Simulation summary

* bare Co(0001), surface Co atom (bonded to H and 9 Co; level with the adsorbate-free surface's top heavy atom; one of 2 alike) beside reacted PhSH (split into C6H5S (on Co) and H (on Co)), coverage 1.19 per nm²: r2SCAN on r2SCAN+rVV10 geometries (remark: other products may be lower) ground-state QTAIM charge of Co 0.04 e, Bader charge of Co with the core hole (hole charge included) -0.07 e, local spin magnetic moment on Co in the ground state 1.79 μB, local spin magnetic moment on Co in the core-hole state 0.47 μB